DFT results

When rock-salt ScN in Fm-3m is calculated with optB88-vdW, the computed energy of the lowest unoccupied state relative to the highest occupied state is 0.023 eV.
We ran HSE06 hybrid DFT on Sb_Te (next to 3 Cd and 1 Hg) in ordered Cd0.5Hg0.5Te in R3m, No. 160 (site fraction 1/14) (remark: doubtful: the step to a band edge, which was taken from another method's bands, may not hold here) and found that its computed energy of the lowest unoccupied state relative to the highest occupied state is 0.000 eV.
When Cl_O in tetragonal rutile stannic oxide (site fraction 1/16) is calculated with DFT-LDA, the computed energy of the lowest unoccupied state relative to the highest occupied state is 0.000 eV.
We ran DFT (PBEsol) on neutral Nb_Ta (site 2 of 2) in Ta2Nb4AsP5 in Cm, No. 8 (periodic cell with 36 atoms) and found that its computed energy of the lowest unoccupied state relative to the highest occupied state is 0.032 eV.
We ran rev-vdW-DF2 on As_Sb (next to 6 Te) in GeSb2STe3 in R3m, No. 160 (site fraction 1/8) and found that its computed energy of the lowest unoccupied state relative to the highest occupied state is 0.136 eV.
We ran HSE06@PBE on a neutral F interstitial in MgO in Fm-3m (32-atom cell) and found that its computed energy of the lowest unoccupied state relative to the highest occupied state is 3.480 eV, its net spin magnetization integrated over the cell is 1 μB and its maximum atom-resolved spin moment is 0.411 μB.
We ran HSE06 hybrid DFT on Fe_Ti in cubic perovskite strontium titanium oxide (site fraction 1/8) and found that its computed energy of the lowest unoccupied state relative to the highest occupied state is 0.000 eV, its net spin magnetization integrated over the cell is 4 μB and its maximum atom-resolved spin moment is 3.609 μB.
When neutral Mg_V in MgV2O6 (magnesium metavanadate) in C2/m, No. 12 (periodic cell with 27 atoms) is calculated with DFT (PBE) (remark: doubtful), the computed energy of the lowest unoccupied state relative to the highest occupied state is 0.000 eV.
When Pt substituting for Ru in RuGe in Pm-3m (1 in 16) is calculated with optB88-vdW, the computed energy of the lowest unoccupied state relative to the highest occupied state is 0.000 eV.
When P substituting for S in SnGeSTe in R3m (25% P) is calculated with DFT (PBE), the computed energy of the lowest unoccupied state relative to the highest occupied state is 0.000 eV.
When Sn_Sb (site 1 of 2) in a sheet of Bi2Sb4Se3Te6 (dopant: Sn, 12.5%) is calculated with HSE06 hybrid DFT, the computed energy of the lowest unoccupied state relative to the highest occupied state is 0.000 eV.
We ran DFT (PBEsol) on Sb_Se in chalcopyrite silver gallium diselenide in I-42d, No. 122 (dopant: Sb, 6.25%) and found that its computed energy of the lowest unoccupied state relative to the highest occupied state is 0.000 eV.
We ran DFT-LDA on MoSSe in P-6m2, No. 187 and found that its computed energy of the lowest unoccupied state relative to the highest occupied state is 0.030 eV.
When Cl_S (site 2 of 2) in alpha-disodium disulfide (dopant: Cl, 8.33%) is calculated with DFT (PBEsol), the computed energy of the lowest unoccupied state relative to the highest occupied state is 0.000 eV.
When neutral V_S (site 2 of 3) in HfTiS3Se in P3m1, No. 156 (periodic cell with 24 atoms) is calculated with optB86b-vdW (remark: doubtful: the moment doesn't fit the electron count, so bands are partly filled on this k-mesh), the computed energy of the lowest unoccupied state relative to the highest occupied state is 0.000 eV.
When Sb substituting for Se (site 1 of 3) in Ga4Se3S in P3m1 (under +2% of biaxial strain in the (0001) plane, 1 in 12) is calculated with PBE+D3(BJ), the computed energy of the lowest unoccupied state relative to the highest occupied state is 0.000 eV.
When Si_Sb (site 1 of 6) in tantalum niobium antimonide (TaNb5Sb6) in Cm, No. 8 (dopant: Si, 16.7%) is calculated with DFT (PBEsol), the computed energy of the lowest unoccupied state relative to the highest occupied state is 0.000 eV.
When neutral V_Si (site 3 of 3) in SnSi3CGe3 in P1, No. 1 (periodic cell with 32 atoms) is calculated with mBJ (remark: doubtful: the moment doesn't fit the electron count, so bands are partly filled on this k-mesh), the computed energy of the lowest unoccupied state relative to the highest occupied state is 0.000 eV.
We ran PW91 on As_Te (6-fold site) in a sheet of Sc2Te3 (scandium sesquitelluride) (dopant: As, 8.33%) (remark: doubtful: the moment doesn't fit the electron count, so bands are partly filled on this k-mesh) and found that its computed energy of the lowest unoccupied state relative to the highest occupied state is 0.000 eV.
When Cu_Zn in ordered Mg0.5Zn0.5O in P4/mmm, No. 123 (-1.5% biaxial strain in the (001) plane, 1/8 doping) is calculated with r2SCAN0, the computed energy of the lowest unoccupied state relative to the highest occupied state is 4.421 eV, the net spin magnetization integrated over the cell is 1 μB and the maximum atom-resolved spin moment is 0.763 μB.
When Zn_In (site 3 of 3) in ordered In0.75Ga0.25As in R3m, No. 160 (dopant: Zn, 8.33%) is calculated with DFT (PBEsol), the computed energy of the lowest unoccupied state relative to the highest occupied state is 0.000 eV.
When a neutral Ga-on-As antisite in GaAlPAs in Pmm2 (32-atom cell) is calculated with rSCAN, the computed energy of the lowest unoccupied state relative to the highest occupied state is 0.000 eV.
We ran DFT (PBEsol) on P substituting for Se (site 1 of 3) in Hf2ZrSe6 in P-3m1 (1 in 24) and found that its computed energy of the lowest unoccupied state relative to the highest occupied state is 0.000 eV.
We ran HSE06 hybrid DFT on vanadium replacing Hf (site 2 of 3) in Hf3ZrS7Se in P1, No. 1 (site fraction 1/6) and found that its computed energy of the lowest unoccupied state relative to the highest occupied state is 0.161 eV.
We ran r2SCAN meta-GGA on a neutral H interstitial in In3GaN4 in P3m1 (32-atom cell) and found that its computed energy of the lowest unoccupied state relative to the highest occupied state is 0.000 eV.
When Cd_In (next to 2 As and 2 Sb) in ordered InAs0.25Sb0.75 in Amm2, No. 38 (dopant: Cd, 6.25%) is calculated with r2SCAN meta-GGA, the computed energy of the lowest unoccupied state relative to the highest occupied state is 0.000 eV.
We ran PBEsol0 on C_N in willemite-II trisilicon tetranitride in I-43d, No. 220 (site fraction 1/16) and found that its computed energy of the lowest unoccupied state relative to the highest occupied state is 3.067 eV, its net spin magnetization integrated over the cell is 1 μB and its maximum atom-resolved spin moment is 0.377 μB.
We ran HSE06@PBE on neutral V_In (site 2 of 2) in indium aluminum gallium nitride (InAlGaN3) in Pmm2, No. 25 (periodic cell with 24 atoms) and found that its computed energy of the lowest unoccupied state relative to the highest occupied state is 0.789 eV, its net spin magnetization integrated over the cell is 3 μB and its maximum atom-resolved spin moment is 0.250 μB.
When Ga substituting for Ge (site 1 of 3) in GeSi2 in Cm (25% Ga) is calculated with DFT-LDA, the computed energy of the lowest unoccupied state relative to the highest occupied state is 0.000 eV.
When P_Te (next to 2 Mn and 2 Zn) in manganese nickel zinc telluride (MnNiZn2Te4) in Pmm2, No. 25 (+2% equibiaxial strain parallel to (001), a {001} plane of the underlying tetragonal lattice, P doping level 25%) is calculated with r2SCANh (remark: doubtful: the moment doesn't fit the electron count, so bands are partly filled on this k-mesh), the computed energy of the lowest unoccupied state relative to the highest occupied state is 0.000 eV, the net spin magnetization integrated over the cell is 4.667 μB and the maximum atom-resolved spin moment is 4.101 μB.
We ran r2SCAN meta-GGA on Zr_Sc in rock-salt scandium monophosphide (site fraction 1/16) and found that its computed energy of the lowest unoccupied state relative to the highest occupied state is 0.000 eV.
We ran DFT (PBEsol) on neutral Tl_Al in TlAlSSe in R3m, No. 160 (periodic cell with 28 atoms) and found that its computed energy of the lowest unoccupied state relative to the highest occupied state is 0.029 eV.